With hybrid DFT (HSE06), we obtain for a vacant O site next to a vacant La site in rhombohedral AlLaO3 (space group R-3c) (most favourable atomic arrangement for each defect charge) (remark: rough, as the host's stress is far from linear; one charge is only metastable; not checked against measurements) a pressure coefficient of the transition level's height above the valence band (0/-1) of -2 meV/GPa and a pressure coefficient of the transition level's depth below the conduction band (0/-1) of -7 meV/GPa. With hybrid DFT (HSE06), we obtain for the Ir interstitial in alpha-quartz SiO2 (most favourable atomic arrangement for each defect charge) (remark: energies and stresses disagree on it; not checked against measurements) a pressure coefficient of the transition level's height above the valence band (+2/+1) of 77 meV/GPa and a pressure coefficient of the transition level's depth below the conduction band (+2/+1) of 28 meV/GPa.